DFT results

B<sub>2</sub>RuW<sub>2</sub> (P4/mbm) by PBEsol+SOC → density of states within about 0.2 eV of the Fermi level 0.628 states/eV per atom